Simulation summary

Within ωB97M-V/SMD//B3LYP-D4, the aqueous cleavage of the Si-O bond of Si-OH at a bridgehead of the cage Si(OSiH2O)3SiH (a cluster model of SiO2) by H3PO4 (3 further explicit waters, etchant at 1 mol/L, associative path) (remark: this method missed its lab check) is found to have a gas-phase electronic part of the Gibbs energy barrier at 25 °C of -103.6 kJ/mol, a continuum solvation part of the Gibbs energy barrier at 25 °C of 88.7 kJ/mol, a zero-point part of the Gibbs energy barrier at 25 °C of 12.8 kJ/mol, a thermal enthalpy part of the Gibbs energy barrier at 25 °C of -3.0 kJ/mol and an entropic (-TΔS) part of the Gibbs energy barrier at 25 °C of 68.2 kJ/mol. the aqueous cleavage of the Sn-O bond of Sn(CH3)(OH)2-OSn(OH)2CH3 (a cluster model of a tin-oxo resist) by oxalic acid (with 3 extra explicit water molecules and 1 M etchant, route where the new group first attaches to the metal) was studied in ωB97M-V/SMD//B3LYP-D4 (remark: this method missed its lab check; the metal has fewer neighbors than in many solids, so may react far more easily than its film; the metal may hold too few waters; ωB97M-V's barriers on metals are below measured ones; forms with a further bridge, which can be much lower, were left out), where its gas-phase electronic part of the Gibbs energy barrier at 25 °C equals -23.3 kJ/mol, its continuum solvation part of the Gibbs energy barrier at 25 °C equals 59.0 kJ/mol, its zero-point part of the Gibbs energy barrier at 25 °C equals -2.7 kJ/mol, its thermal enthalpy part of the Gibbs energy barrier at 25 °C equals 0.4 kJ/mol and its entropic (-TΔS) part of the Gibbs energy barrier at 25 °C equals -1.9 kJ/mol. the aqueous cleavage of the Ge-H bond of GeH(GeH3)2-H (a cluster model of germanium) by NH2O⁻ (3 further explicit waters, etchant at 1 mol/L, associative path) was studied in ωB97M-V/SMD//B3LYP-D4 (remark: this method missed its lab check; ωB97M-V's barriers for Ge and SiGe are far above those from measured etch rates), where its gas-phase electronic part of the Gibbs energy barrier at 25 °C equals 37.8 kJ/mol, its continuum solvation part of the Gibbs energy barrier at 25 °C equals 39.4 kJ/mol, its zero-point part of the Gibbs energy barrier at 25 °C equals -7.1 kJ/mol, its thermal enthalpy part of the Gibbs energy barrier at 25 °C equals 2.1 kJ/mol and its entropic (-TΔS) part of the Gibbs energy barrier at 25 °C equals 49.0 kJ/mol. Within ωB97M-V/SMD//B3LYP-D4, the aqueous-phase reaction of H₂O₂ with the titanium silicate model cluster Ti(OSiH₃)₂(OH)–OSiH₃ that breaks the Ti–O bond but preserves the O–O bond (with 3 extra explicit water molecules and 1 M etchant, route where the new group first attaches to the metal) (remark: this method missed its lab check; the metal has fewer neighbors than in many solids, so may react far more easily than its film; the metal may hold too few waters; ωB97M-V's barriers on metals are below measured ones; forms with a further bridge, which can be much lower, were left out) is found to have a gas-phase electronic part of the Gibbs energy barrier at 25 °C of -52.6 kJ/mol, a continuum solvation part of the Gibbs energy barrier at 25 °C of 28.6 kJ/mol, a zero-point part of the Gibbs energy barrier at 25 °C of 0.4 kJ/mol, a thermal enthalpy part of the Gibbs energy barrier at 25 °C of -6.9 kJ/mol and an entropic (-TΔS) part of the Gibbs energy barrier at 25 °C of 75.3 kJ/mol. Within ωB97M-V/SMD//B3LYP-D4, the H2C2O4-mediated scission of the Ti–O bond of the TiO₂ cluster model Ti(OH)₃-OTi(OH)₃ in water (with 3 extra explicit water molecules and 1 M etchant, route where the new group first attaches to the metal) (remark: this method missed its lab check; the metal has fewer neighbors than in many solids, so may react far more easily than its film; the metal may hold too few waters; ωB97M-V's barriers on metals are below measured ones; forms with a further bridge, which can be much lower, were left out) is found to have a gas-phase electronic part of the Gibbs energy barrier at 25 °C of 62.3 kJ/mol, a continuum solvation part of the Gibbs energy barrier at 25 °C of -12.5 kJ/mol, a zero-point part of the Gibbs energy barrier at 25 °C of -0.2 kJ/mol, a thermal enthalpy part of the Gibbs energy barrier at 25 °C of -1.4 kJ/mol and an entropic (-TΔS) part of the Gibbs energy barrier at 25 °C of 2.8 kJ/mol. the breaking of the silicon-silicon bond in Si(SiH₃)(OH)₂-SiH₃ (a molecular model of silicon) by the OH⁻ ion in water (1 extra explicit H2O, 1 M etchant, associative mechanism) was studied in ωB97M-V/SMD//B3LYP-D4 (remark: this method missed its lab check; with so few waters the barrier may be far off), where its gas-phase electronic part of the Gibbs energy barrier at 25 °C equals 41.7 kJ/mol, its continuum solvation part of the Gibbs energy barrier at 25 °C equals 5.8 kJ/mol, its zero-point part of the Gibbs energy barrier at 25 °C equals -9.4 kJ/mol, its thermal enthalpy part of the Gibbs energy barrier at 25 °C equals -3.1 kJ/mol and its entropic (-TΔS) part of the Gibbs energy barrier at 25 °C equals 7.4 kJ/mol. the aqueous cleavage of the Si-O bond of Si(CH3)2-O in the ring Si(CH3)2O(SiH2O) (a cluster model of a low-k organosilicate) by F⁻ (3 further explicit waters, etchant at 1 mol/L, associative path) was studied in ωB97M-V/SMD//B3LYP-D4 (remark: this method missed its lab check), where its gas-phase electronic part of the Gibbs energy barrier at 25 °C equals -56.7 kJ/mol, its continuum solvation part of the Gibbs energy barrier at 25 °C equals 31.8 kJ/mol, its zero-point part of the Gibbs energy barrier at 25 °C equals 6.3 kJ/mol, its thermal enthalpy part of the Gibbs energy barrier at 25 °C equals 0.8 kJ/mol and its entropic (-TΔS) part of the Gibbs energy barrier at 25 °C equals 52.4 kJ/mol. Within ωB97M-V/SMD//B3LYP-D4, the aqueous cleavage of the Si-N bond of SiF3-N(CH3)2 (a cluster model of SiCN) by HF with H3O⁺ (3 further explicit waters, etchant at 1 mol/L, its parts already together, associative path) (remark: this method missed its lab check; ωB97M-V's Si-N barriers are far below those from measured etch rates) is found to have a gas-phase electronic part of the Gibbs energy barrier at 25 °C of 146.8 kJ/mol, a continuum solvation part of the Gibbs energy barrier at 25 °C of -63.9 kJ/mol, a zero-point part of the Gibbs energy barrier at 25 °C of -8.0 kJ/mol, a thermal enthalpy part of the Gibbs energy barrier at 25 °C of 1.8 kJ/mol and an entropic (-TΔS) part of the Gibbs energy barrier at 25 °C of -5.9 kJ/mol. Within ωB97M-V/SMD//B3LYP-D4, aqueous scission of the Si-Si bond in SiH₂-Si by HF₂⁻ together with NH₄⁺ on the edge of a 10-atom silicon cage terminated with H, a cluster model of Si (100) (3 additional explicit water molecules, 1 M preassociated etchant, associative pathway) (remark: this method missed its lab check; rough, as its top isn't a saddle; B3LYP-D4 and ωB97M-V disagree, so the saddle may be misplaced) is found to have a gas-phase electronic part of the Gibbs energy barrier at 25 °C of 102.8 kJ/mol, a continuum solvation part of the Gibbs energy barrier at 25 °C of -51.0 kJ/mol, a zero-point part of the Gibbs energy barrier at 25 °C of 0.9 kJ/mol, a thermal enthalpy part of the Gibbs energy barrier at 25 °C of 4.1 kJ/mol and an entropic (-TΔS) part of the Gibbs energy barrier at 25 °C of 43.9 kJ/mol. Within ωB97M-V/SMD//B3LYP-D4, HF-induced Hf–N bond rupture in the oxidized hafnium nitride surface model Hf(OH)₃-NHHf(OH)₃ under aqueous conditions (with 3 extra explicit water molecules and 1 M etchant, route where the new group first attaches to the metal) (remark: this method missed its lab check; the metal has fewer neighbors than in many solids, so may react far more easily than its film; the metal may hold too few waters; ωB97M-V's barriers on metals are below measured ones; forms with a further bridge, which can be much lower, were left out) is found to have a gas-phase electronic part of the Gibbs energy barrier at 25 °C of 90.6 kJ/mol, a continuum solvation part of the Gibbs energy barrier at 25 °C of -30.0 kJ/mol, a zero-point part of the Gibbs energy barrier at 25 °C of 1.3 kJ/mol, a thermal enthalpy part of the Gibbs energy barrier at 25 °C of -3.3 kJ/mol and an entropic (-TΔS) part of the Gibbs energy barrier at 25 °C of 6.9 kJ/mol. Al–O bond cleavage in Al(OH)₂(H₂O)-OAl(OH)₂(H₂O) (a cluster model of Al₂O₃) by HBr in aqueous solution (with 3 extra waters treated explicitly, 1 mol L⁻¹ preassembled etchant, direct pathway involving no adduct) was studied in ωB97M-V/SMD//B3LYP-D4 (remark: this method missed its lab check; the metal has fewer neighbors than in many solids, so may react far more easily than its film; the metal may hold too few waters; ωB97M-V's barriers on metals are below measured ones; forms with a further bridge, which can be much lower, were left out), where its gas-phase electronic part of the Gibbs energy barrier at 25 °C equals 74.7 kJ/mol, its continuum solvation part of the Gibbs energy barrier at 25 °C equals -5.8 kJ/mol, its zero-point part of the Gibbs energy barrier at 25 °C equals -4.0 kJ/mol, its thermal enthalpy part of the Gibbs energy barrier at 25 °C equals -0.4 kJ/mol and its entropic (-TΔS) part of the Gibbs energy barrier at 25 °C equals 0.0 kJ/mol. Within ωB97M-V/SMD//B3LYP-D4, HF₂⁻ attack on a Ti(OH)₃-OTi(OH)₃ cluster representing TiO₂ with Ti–O bond rupture in aqueous medium (with 2 extra explicit water molecules and 1 M etchant, route where the new group first attaches to the metal) (remark: this method missed its lab check; the metal has fewer neighbors than in many solids, so may react far more easily than its film; the metal may hold too few waters; ωB97M-V's barriers on metals are below measured ones; forms with a further bridge, which can be much lower, were left out) is found to have a gas-phase electronic part of the Gibbs energy barrier at 25 °C of 27.3 kJ/mol, a continuum solvation part of the Gibbs energy barrier at 25 °C of 19.0 kJ/mol, a zero-point part of the Gibbs energy barrier at 25 °C of -6.5 kJ/mol, a thermal enthalpy part of the Gibbs energy barrier at 25 °C of 0.2 kJ/mol and an entropic (-TΔS) part of the Gibbs energy barrier at 25 °C of -0.3 kJ/mol. OH⁻ attack on a Ti(OH)₃-OTi(OH)₃ cluster representing TiO₂ with Ti–O bond rupture in aqueous medium (6 more waters included explicitly, 1 mol dm⁻³ etchant, proceeds by hydrolysis) was studied in ωB97M-V/SMD//B3LYP-D4 (remark: this method missed its lab check; the metal has fewer neighbors than in many solids, so may react far more easily than its film; the metal may hold too few waters; ωB97M-V's barriers on metals are below measured ones; forms with a further bridge, which can be much lower, were left out), where its gas-phase electronic part of the Gibbs energy barrier at 25 °C equals 39.1 kJ/mol, its continuum solvation part of the Gibbs energy barrier at 25 °C equals -3.6 kJ/mol, its zero-point part of the Gibbs energy barrier at 25 °C equals -2.9 kJ/mol, its thermal enthalpy part of the Gibbs energy barrier at 25 °C equals -2.3 kJ/mol and its entropic (-TΔS) part of the Gibbs energy barrier at 25 °C equals 6.3 kJ/mol. the aqueous oxidation of the Ge-Si bond of Ge(SiH3)2(OH)-SiH3 (a cluster model of SiGe) by H2SO5 (3 further explicit waters, etchant at 1 mol/L, its parts already together, one-step oxidation) was studied in ωB97M-V/SMD//B3LYP-D4 (remark: this method missed its lab check; ωB97M-V's barriers for Ge and SiGe are far above those from measured etch rates), where its gas-phase electronic part of the Gibbs energy barrier at 25 °C equals 26.7 kJ/mol, its continuum solvation part of the Gibbs energy barrier at 25 °C equals -6.8 kJ/mol, its zero-point part of the Gibbs energy barrier at 25 °C equals 2.1 kJ/mol, its thermal enthalpy part of the Gibbs energy barrier at 25 °C equals -0.2 kJ/mol and its entropic (-TΔS) part of the Gibbs energy barrier at 25 °C equals 55.5 kJ/mol. the aqueous cleavage of the Si-N bond of Si(OH)3-NH2 (a cluster model of silicon nitride) by HF (4 further explicit waters, etchant at 1 mol/L, associative path) was studied in ωB97M-V/SMD//B3LYP-D4 (remark: this method missed its lab check; ωB97M-V's Si-N barriers are far below those from measured etch rates), where its gas-phase electronic part of the Gibbs energy barrier at 25 °C equals 52.6 kJ/mol, its continuum solvation part of the Gibbs energy barrier at 25 °C equals -21.8 kJ/mol, its zero-point part of the Gibbs energy barrier at 25 °C equals -12.2 kJ/mol, its thermal enthalpy part of the Gibbs energy barrier at 25 °C equals 2.6 kJ/mol and its entropic (-TΔS) part of the Gibbs energy barrier at 25 °C equals -5.5 kJ/mol. the aqueous cleavage of the Si-N bond of SiF3-N(SiH3)2 (a cluster model of silicon nitride) by H3PO4 (no further explicit waters, etchant at 1 mol/L, associative path) was studied in ωB97M-V/SMD//B3LYP-D4 (remark: this method missed its lab check; ωB97M-V's Si-N barriers are far below those from measured etch rates), where its gas-phase electronic part of the Gibbs energy barrier at 25 °C equals -20.6 kJ/mol, its continuum solvation part of the Gibbs energy barrier at 25 °C equals 15.1 kJ/mol, its zero-point part of the Gibbs energy barrier at 25 °C equals -3.6 kJ/mol, its thermal enthalpy part of the Gibbs energy barrier at 25 °C equals -0.5 kJ/mol and its entropic (-TΔS) part of the Gibbs energy barrier at 25 °C equals 53.8 kJ/mol. the combined HF and H₃O⁺ cleavage of the Si-O bond of Si(C₂H₅)(CH₃)₂-OSiH₃, a cluster model of a silylated oxide or low-k film, in water (with 3 extra waters treated explicitly, 1 mol L⁻¹ preassembled etchant, direct pathway involving no adduct) was studied in ωB97M-V/SMD//B3LYP-D4 (remark: this method missed its lab check), where its gas-phase electronic part of the Gibbs energy barrier at 25 °C equals -29.2 kJ/mol, its continuum solvation part of the Gibbs energy barrier at 25 °C equals 48.2 kJ/mol, its zero-point part of the Gibbs energy barrier at 25 °C equals 6.4 kJ/mol, its thermal enthalpy part of the Gibbs energy barrier at 25 °C equals 1.5 kJ/mol and its entropic (-TΔS) part of the Gibbs energy barrier at 25 °C equals 52.5 kJ/mol. Within ωB97M-V/SMD//B3LYP-D4, Si–N bond cleavage by aqueous OH⁻ in the silicon nitride cluster model SiF₃-NHSiH₃ (no additional explicit waters, 1 M etchant, associative pathway) (remark: this method missed its lab check; with so few waters the barrier may be far off; ωB97M-V's Si-N barriers are far below those from measured etch rates) is found to have a gas-phase electronic part of the Gibbs energy barrier at 25 °C of 138.3 kJ/mol, a continuum solvation part of the Gibbs energy barrier at 25 °C of -7.2 kJ/mol, a zero-point part of the Gibbs energy barrier at 25 °C of -12.6 kJ/mol, a thermal enthalpy part of the Gibbs energy barrier at 25 °C of -0.3 kJ/mol and an entropic (-TΔS) part of the Gibbs energy barrier at 25 °C of -0.4 kJ/mol. the aqueous cleavage of the Si-Si bond of SiF3-SiH2OH (a cluster model of silicon) by water (3 further explicit waters, in pure water, associative path) was studied in ωB97M-V/SMD//B3LYP-D4 (remark: this method missed its lab check), where its gas-phase electronic part of the Gibbs energy barrier at 25 °C equals 73.0 kJ/mol, its continuum solvation part of the Gibbs energy barrier at 25 °C equals -38.3 kJ/mol, its zero-point part of the Gibbs energy barrier at 25 °C equals 4.1 kJ/mol, its thermal enthalpy part of the Gibbs energy barrier at 25 °C equals -0.7 kJ/mol and its entropic (-TΔS) part of the Gibbs energy barrier at 25 °C equals 45.5 kJ/mol. the combined attack of H₃PO₄ and H₃O⁺ on Si(OH)F₂-OH with Si–O bond breaking in aqueous medium (3 additional explicit water molecules, 1 M preassociated etchant, associative pathway) was studied in ωB97M-V/SMD//B3LYP-D4 (remark: this method missed its lab check), where its gas-phase electronic part of the Gibbs energy barrier at 25 °C equals 9.1 kJ/mol, its continuum solvation part of the Gibbs energy barrier at 25 °C equals -36.9 kJ/mol, its zero-point part of the Gibbs energy barrier at 25 °C equals 13.0 kJ/mol, its thermal enthalpy part of the Gibbs energy barrier at 25 °C equals -5.5 kJ/mol and its entropic (-TΔS) part of the Gibbs energy barrier at 25 °C equals 65.7 kJ/mol. Within ωB97M-V/SMD//B3LYP-D4, Si–O bond cleavage in SiF₃-OSi(OH)₃ (a cluster model of SiO₂) by H₃PO₄ in aqueous solution (no additional explicit waters, 1 M etchant, associative pathway) (remark: this method missed its lab check) is found to have a gas-phase electronic part of the Gibbs energy barrier at 25 °C of -17.4 kJ/mol, a continuum solvation part of the Gibbs energy barrier at 25 °C of 11.4 kJ/mol, a zero-point part of the Gibbs energy barrier at 25 °C of 7.9 kJ/mol, a thermal enthalpy part of the Gibbs energy barrier at 25 °C of -1.7 kJ/mol and an entropic (-TΔS) part of the Gibbs energy barrier at 25 °C of 56.0 kJ/mol. Ga–P oxidation by H₂O₂(aq) in GaP modeled as the GaCl₂(H₂O)-PH₂ cluster (1 M etchant, +3 explicit H2O, multi-step oxidation) was studied in ωB97M-V/SMD//B3LYP-D4 (remark: this method missed its lab check; B3LYP-D4 and ωB97M-V disagree, so the saddle may be misplaced; probably too high, as this functional overestimates saddles with a long O-O bond; the metal has fewer neighbors than in many solids, so may react far more easily than its film; the metal may hold too few waters; ωB97M-V's barriers on metals are below measured ones), where its gas-phase electronic part of the Gibbs energy barrier at 25 °C equals -54.1 kJ/mol, its continuum solvation part of the Gibbs energy barrier at 25 °C equals 105.3 kJ/mol and its zero-point part of the Gibbs energy barrier at 25 °C equals -5.5 kJ/mol. the aqueous cleavage of the Si-O bond of Si(OH)2F-OSiH3 (a cluster model of SiO2) by water (1 further explicit water, in pure water, associative path) was studied in ωB97M-V/SMD//B3LYP-D4 (remark: this method missed its lab check), where its gas-phase electronic part of the Gibbs energy barrier at 25 °C equals 36.9 kJ/mol, its continuum solvation part of the Gibbs energy barrier at 25 °C equals -14.0 kJ/mol, its zero-point part of the Gibbs energy barrier at 25 °C equals 12.1 kJ/mol, its thermal enthalpy part of the Gibbs energy barrier at 25 °C equals -8.8 kJ/mol and its entropic (-TΔS) part of the Gibbs energy barrier at 25 °C equals 54.6 kJ/mol. aqueous F⁻/NH₄⁺ cleavage of the Ge–Ge bond in GeH₂(OH)–GeH₃, a cluster model for germanium (3 additional explicit water molecules, 1 M preassociated etchant, associative pathway) was studied in ωB97M-V/SMD//B3LYP-D4 (remark: this method missed its lab check; ωB97M-V's barriers for Ge and SiGe are far above those from measured etch rates), where its gas-phase electronic part of the Gibbs energy barrier at 25 °C equals 37.6 kJ/mol, its continuum solvation part of the Gibbs energy barrier at 25 °C equals 45.6 kJ/mol, its zero-point part of the Gibbs energy barrier at 25 °C equals -9.4 kJ/mol, its thermal enthalpy part of the Gibbs energy barrier at 25 °C equals 0.4 kJ/mol and its entropic (-TΔS) part of the Gibbs energy barrier at 25 °C equals 51.4 kJ/mol.